Ag2 Al1 Y3 (P-3m1), neutral silver-site vacancy (V_Ag), 36-atom cell, chemical potentials of the pure elements; MS-B86bl (remark: doubtful: it includes the strain energy of another functional's geometry); E_form 1.3 eV
Cs1 K1 Mg2 Sb2 (P4mm), neutral cesium-on-potassium antisite (Cs_K), 24-atom cell, chemical potentials of the pure elements; hybrid DFT (HSE06) (remark: doubtful: it includes the strain energy of another functional's geometry); E_form 0.0 eV
Ga4NAs3 (Amm2), neutral Li interstitial, 32-atom cell, from the pure elements; DFT (r2SCAN); E_form -1.1 eV
Ag2 Au5 Cu1 (C2/m), neutral copper interstitial (Cu_i), 32-atom cell, chemical potentials of the pure elements; MS-B86bl (remark: doubtful: it includes the strain energy of another functional's geometry); E_form 1.6 eV
Ba3GaO5 (I4/mcm), neutral Ga vacancy, 36-atom cell, from the pure elements; MACE-MPA-0 (machine-learned potential); E_form 4.8 eV
In1 Mg1 Pd14 (P4/mmm), neutral interstitial boron atom (B_i), 32-atom cell, chemical potentials of the pure elements; DFT (r2SCAN); E_form -0.6 eV
In5 Mg1 Se8 (I-4m2), neutral interstitial carbon atom (C_i), 28-atom cell, chemical potentials of the pure elements; DFT (PBEsol); E_form 3.7 eV
CdSnGe2O7 (Imma), neutral O vacancy (site 1 of 4), 44-atom cell, from the pure elements; MS0 (remark: doubtful: it includes the strain energy of another functional's geometry); E_form 3.6 eV
Al3 B3 N5 P1 (Cm), neutral aluminum-on-boron antisite (Al_B) (next to 3 N), 36-atom cell, chemical potentials of the pure elements; r2SCAN+D4 (remark: doubtful: it includes the strain energy of another functional's geometry); E_form -2.5 eV
Cd1 O6 Sn1 W1 (P4_2nm), neutral oxygen-site vacancy (V_O) (4-fold site), 36-atom cell, chemical potentials of the pure elements; r2SCAN+D3(BJ)-ATM; E_form 4.0 eV
Cu1 Fe1 I4 (C2), neutral copper-site vacancy (V_Cu), 36-atom cell, chemical potentials of the pure elements; BEEF-vdW (remark: doubtful: it includes the strain energy of another functional's geometry); E_form 0.6 eV
Mo3ReS4Se4 (Imm2), neutral Re-on-Se antisite (next to 3 Mo), 24-atom cell, from the pure elements; hybrid DFT (HSE06) (remark: doubtful: it includes the strain energy of another functional's geometry); E_form 6.7 eV
La3Co2Sn7 (P2/m), neutral Sn vacancy (site 1 of 4), 24-atom cell, from the pure elements; hybrid DFT (HSE06) (remark: doubtful: it includes the strain energy of another functional's geometry); E_form 1.2 eV
CaYAgS3 (P21/m), neutral Ag vacancy, 24-atom cell, from the pure elements; DFT (PBEsol); E_form 0.7 eV
Cd1 Cs1 Gd1 Se3 (Cmcm), neutral cadmium-site vacancy (V_Cd), 36-atom cell, chemical potentials of the pure elements; MS0 (remark: doubtful: it includes the strain energy of another functional's geometry); E_form 3.0 eV
Cu3 Nb1 Se3 Te1 (R3m), neutral selenium-on-tellurium antisite (Se_Te), 32-atom cell, chemical potentials of the pure elements; TM (remark: doubtful: it includes the strain energy of another functional's geometry); E_form -0.3 eV
Ga1 In3 N6 Sc2 (C2/m), neutral gallium-on-scandium antisite (Ga_Sc), 36-atom cell, chemical potentials of the pure elements; DFT (r2SCAN); E_form 4.0 eV
Ti5Ru6Sb (Immm), neutral Ti vacancy (site 3 of 3), 24-atom cell, from the pure elements; hybrid DFT (HSE06) (remark: doubtful: it includes the strain energy of another functional's geometry); E_form 4.1 eV
Al1 Ga3 In3 Sb7 (Cm), neutral indium interstitial (In_i), 42-atom cell, chemical potentials of the pure elements; vdW-DF3-opt2 (remark: doubtful: it includes the strain energy of another functional's geometry); E_form 1.4 eV
Cs2 Pd1 Se1 Te1 (Imm2), neutral cesium interstitial (Cs_i), 35-atom cell, chemical potentials of the pure elements; optB88-vdW (remark: doubtful: it includes the strain energy of another functional's geometry); E_form 1.2 eV
Al4 La1 Nb2 (I4/mmm), neutral niobium-site vacancy (V_Nb), 28-atom cell, chemical potentials of the pure elements; PET-OMat-S (machine-learned potential); E_form 2.4 eV
Ba1 Cu1 P1 S4 (I-4), neutral phosphorus-site vacancy (V_P), 28-atom cell, chemical potentials of the pure elements; DFT-LDA; E_form 1.7 eV
Ag2 Cl6 Hf1, neutral silver-site vacancy (V_Ag) in a sheet, 36-atom cell, chemical potentials of the pure elements; hybrid DFT (HSE06) (remark: doubtful: it includes the strain energy of another functional's geometry); E_form 1.9 eV
Ba1 P1 Sc1 (P4/nmm), neutral scandium-site vacancy (V_Sc), 24-atom cell, chemical potentials of the pure elements; DFT-LDA (remark: doubtful: it includes the strain energy of another functional's geometry); E_form 1.5 eV